| formula | case | method | remark | result |
|---|---|---|---|---|
| amorphous multicomponent oxide with In, Ga and Zn cations in a mole ratio of 2:3:1 | Ga atom (bonded to 4 O; to 5 O without the defect; 2.30 Å from the defect) at an O vacancy (charge 0; the missing O was bonded to 1 In, 2 Ga and 1 Zn; nearest metals In at 1.6 Å, Ga at 1.7 Å, Ga at 2.3 Å, Zn at 2.8 Å and Ga at 3.4 Å) | HSE06 on r²SCAN geometries | such values missed their lab check; a learned potential made the glass | NQCC C_Q for Ga-71 -17.6 MHz |
| amorphous multicomponent oxide with In, Ga and Zn cations in a mole ratio of 3:1:1 | Ga atom (bonded to 4 O; 2.73 Å from the defect) at interstitial H (charge +1; as a hydroxyl; nearest metals In at 2.6 Å, In at 2.6 Å, In at 2.6 Å, Ga at 2.7 Å and In at 2.8 Å) | HSE06 on r²SCAN geometries | such values missed their lab check; a learned potential made the glass; includes a lasting rearrangement of the glass | NQCC C_Q for Ga-71 25.3 MHz |
| amorphous Ga-Zn-O with Ga:Zn = 5:1 | Ga atom (bonded to 4 O at 1.84 Å), quenched sample no. 5, free of defects | HSE06 on r²SCAN geometries | such values missed their lab check; a learned potential made the glass | NQCC C_Q for Ga-71 -20.1 MHz |
| amorphous In-Ga-O with In:Ga = 1:5 | Ga atom (bonded to 5 O; 3.54 Å from the defect) at an O vacancy (charge +2; the missing O was bonded to 1 In and 2 Ga; nearest metals In at 2.3 Å, Ga at 2.5 Å, Ga at 2.9 Å, Ga at 3.1 Å and Ga at 3.3 Å) | LAK on r²SCAN geometries | such values missed their lab check; a learned potential made the glass; includes a lasting rearrangement of the glass | NQCC C_Q for Ga-71 7.1 MHz |
| glassy Ga<sub>2</sub>O<sub>3</sub> | Ga atom (bonded to 4 O at 1.85 to 1.87 Å), quenched sample no. 8, free of defects | r2SCAN | such values missed their lab check; a learned potential made the glass | NQCC C_Q for Ga-71 12.6 MHz; EFG tensor asymmetry 0.84 |
| amorphous In-Ga-O with In:Ga = 1:2 | Ga atom (bonded to 4 O; 3.39 Å from the defect) at interstitial H (charge -1; as a hydroxyl; nearest metals Ga at 2.5 Å, Ga at 2.6 Å, In at 2.6 Å, Ga at 2.8 Å and In at 2.8 Å) | HSE06 on r²SCAN geometries | such values missed their lab check; a learned potential made the glass; metals trap two of the electrons, and in HSE06 such forms are almost never as stable as charge +1; includes a lasting rearrangement of the glass | NQCC C_Q for Ga-71 -9.3 MHz |
| amorphous Ga-Zn-O with Ga:Zn = 2:1 | Ga atom (bonded to 5 O; 3.44 Å from the defect) at an O vacancy (charge 0; the missing O was bonded to 2 Ga and 1 Zn; nearest metals Ga at 1.4 Å, Ga at 1.5 Å, Zn at 2.1 Å, Zn at 3.1 Å and Ga at 3.1 Å) | r2SCAN | such values missed their lab check; a learned potential made the glass | NQCC C_Q for Ga-71 19.6 MHz; EFG tensor asymmetry 0.43 |
| amorphous multicomponent oxide with In, Ga and Zn cations in a mole ratio of 2:1:3 | Ga atom (bonded to 4 O; 2.90 Å from the defect) at interstitial H (charge +1; as a hydroxyl; nearest metals Zn at 2.4 Å, Zn at 2.5 Å, Zn at 2.6 Å, Ga at 2.9 Å and Zn at 3.2 Å) | r2SCAN | such values missed their lab check; a learned potential made the glass; includes a lasting rearrangement of the glass | NQCC C_Q for Ga-71 -6.2 MHz; EFG tensor asymmetry 0.77 |
| amorphous Ga-Zn-O with Ga:Zn = 1:2 | Ga atom (bonded to 4 O; 3.35 Å from the defect) at an O vacancy holding one H (charge +1; as H on metal; the missing O was bonded to 1 Ga and 3 Zn; nearest metals Ga at 1.8 Å, Zn at 2.0 Å, Zn at 2.3 Å, Zn at 3.1 Å and Ga at 3.4 Å) | HSE06 on r²SCAN geometries | such values missed their lab check; a learned potential made the glass; includes a lasting rearrangement of the glass | NQCC C_Q for Ga-71 16.4 MHz |
| a-InGaZnO<sub>4</sub> obtained at a quenching rate of 3 K ps⁻¹ | Ga atom (bonded to 4 O; 3.88 Å from the defect) at an O vacancy with one H 2.3 Å away (charge -1; as H on metal; the missing O was bonded to 2 In and 1 Ga; the metals nearest to the vacant site are Ga at 1.4 Å, In at 1.8 Å, In at 2.2 Å, Ga at 3.3 Å and Zn at 3.5 Å) | HSE06 on r²SCAN geometries | such values missed their lab check; a learned potential made the glass; metals trap two of the electrons, and in HSE06 such forms are almost never as stable as charge +1 | NQCC C_Q for Ga-71 -14.4 MHz |
| amorphous multicomponent oxide with In, Ga and Zn cations in a mole ratio of 1:2:1 | Ga atom (bonded to 5 O; 3.66 Å from the defect) at an O vacancy (charge +2; the missing O was bonded to 2 In, 1 Ga and 1 Zn; nearest metals In at 2.3 Å, In at 2.5 Å, Ga at 2.5 Å, Zn at 2.5 Å and In at 3.3 Å) | r2SCAN | such values missed their lab check; a learned potential made the glass | NQCC C_Q for Ga-71 12.8 MHz; EFG tensor asymmetry 0.11 |
| amorphous multicomponent oxide with In, Ga and Zn cations in a mole ratio of 1:3:2 | Ga atom (with a share of the trapped electrons; neighbours O at 1.85, 1.90 and 1.92 Å; nearest metal Ga at 2.44 Å; 1.75 Å from the defect) at an O vacancy (charge 0; the missing O was bonded to 1 In and 2 Ga; nearest metals Ga at 1.6 Å, Ga at 1.8 Å, In at 2.5 Å, Ga at 3.0 Å and Zn at 3.2 Å) | r2SCAN | such values missed their lab check; a learned potential made the glass; the sign means little, as η is near 1 | NQCC C_Q for Ga-71 -19.5 MHz; EFG tensor asymmetry 0.96 |
| amorphous Ga-Zn oxide (Ga:Zn = 1:5) | Ga atom (bonded to 5 O at 1.86 to 2.01 Å), defect-free, quenched sample 6 | r2SCAN | such values missed their lab check; a learned potential made the glass | NQCC C_Q for Ga-71 3.8 MHz; EFG tensor asymmetry 0.49 |
| amorphous In-Ga-Zn oxide (In:Ga:Zn = 4:1:1) | Ga atom (bonded to 4 O; 2.61 Å from the defect) at an O vacancy (charge +2; the missing O was bonded to 2 In and 1 Ga; nearest metals In at 2.3 Å, Ga at 2.6 Å, In at 2.8 Å, Zn at 3.0 Å and In at 3.8 Å) | r2SCAN | such values missed their lab check; a learned potential made the glass | NQCC C_Q for Ga-71 27.0 MHz; EFG tensor asymmetry 0.69 |
| amorphous Ga-Zn-O with Ga:Zn = 1:1 | Ga atom (bonded to 5 O; 3.70 Å from the defect) at interstitial H (charge +1; as a hydroxyl; nearest metals Zn at 2.3 Å, Zn at 2.4 Å, Zn at 2.4 Å, Zn at 2.6 Å and Ga at 3.6 Å) | LAK on r²SCAN geometries | such values missed their lab check; a learned potential made the glass | NQCC C_Q for Ga-71 12.4 MHz |
| amorphous multicomponent oxide with In, Ga and Zn cations in a mole ratio of 2:1:2 | Ga atom (bonded to 4 O and 1 H; to 4 O without the defect; 1.92 Å from the defect) at interstitial H (charge -1; as H on metal; nearest metals Ga at 1.6 Å, Ga at 1.9 Å, Zn at 3.1 Å, In at 3.1 Å and Ga at 3.4 Å) | HSE06 on r²SCAN geometries | such values missed their lab check; a learned potential made the glass; usually not the lowest form at this charge; includes a lasting rearrangement of the glass | NQCC C_Q for Ga-71 -22.0 MHz |
| amorphous In-Ga oxide (In:Ga = 2:1) | Ga atom (bonded to 5 O at 1.86 to 2.06 Å), defect-free, quenched sample 3 | r2SCAN | such values missed their lab check; a learned potential made the glass | NQCC C_Q for Ga-71 25.8 MHz; EFG tensor asymmetry 0.53 |
| amorphous multicomponent oxide with In, Ga and Zn cations in a mole ratio of 1:4:1 | Ga atom (bonded to 4 O; to 6 O without the defect; 2.00 Å from the defect) at an O vacancy (charge 0; the missing O was bonded to 3 Ga; nearest metals Ga at 1.4 Å, Ga at 1.7 Å, Ga at 2.0 Å, Ga at 3.3 Å and Ga at 3.7 Å) | HSE06 on r²SCAN geometries | such values missed their lab check; a learned potential made the glass; includes a lasting rearrangement of the glass | NQCC C_Q for Ga-71 -12.8 MHz |
| amorphous multicomponent oxide with In, Ga and Zn cations in a mole ratio of 3:2:1 | Ga atom (with a share of the trapped electrons; neighbours O at 1.89, 1.91 and 1.91 Å; nearest metal In at 2.68 Å; 1.81 Å from the defect) at an O vacancy holding one H (charge -1; as H on metal; the missing O was bonded to 1 In, 2 Ga and 1 Zn; nearest metals Ga at 1.8 Å, In at 1.9 Å, Ga at 2.3 Å, Zn at 2.3 Å and Ga at 3.5 Å) | HSE06 on r²SCAN geometries | such values missed their lab check; a learned potential made the glass; metals trap two of the electrons, and in HSE06 such forms are almost never as stable as charge +1 | NQCC C_Q for Ga-71 -17.5 MHz; EFG tensor asymmetry 0.44 |
| amorphous In-Ga oxide (In:Ga = 3:1) | Ga atom (bonded to 4 O; 2.90 Å from the defect) at an O vacancy (charge +2; the missing O was bonded to 4 In; nearest metals In at 2.5 Å, In at 2.6 Å, In at 2.7 Å, In at 2.8 Å and Ga at 2.9 Å) | r2SCAN | such values missed their lab check; a learned potential made the glass | NQCC C_Q for Ga-71 24.0 MHz; EFG tensor asymmetry 0.17 |
| amorphous In-Ga-O with In:Ga = 1:1 | Ga atom (bonded to 5 O; 3.04 Å from the defect) at an O vacancy with one H 2.1 Å away (charge -1; as H on metal; the missing O was bonded to 2 In and 1 Ga; the metals nearest to the vacant site are Ga at 1.6 Å, In at 2.0 Å, In at 2.2 Å, In at 3.7 Å and Ga at 3.7 Å) | LAK on r²SCAN geometries | such values missed their lab check; a learned potential made the glass; it may ionize in a larger cell; metals trap two of the electrons, and in HSE06 such forms are almost never as stable as charge +1; the sign means little, as η is near 1 | NQCC C_Q for Ga-71 9.8 MHz |
| amorphous multicomponent oxide with In, Ga and Zn cations in a mole ratio of 10:1:1 | Ga atom (neighbours O at 1.80, 1.82, 1.84 and 1.94 Å; nearest metal In at 3.01 Å; 2.23 Å from the defect) at an O vacancy (charge +2; the missing O was bonded to 3 In and 1 Ga; nearest metals Ga at 2.2 Å, In at 2.3 Å, In at 2.8 Å and Ga at 3.9 Å) | HSE06 on r²SCAN geometries | such values missed their lab check; a learned potential made the glass; includes a lasting rearrangement of the glass | NQCC C_Q for Ga-71 26.9 MHz; EFG tensor asymmetry 0.56 |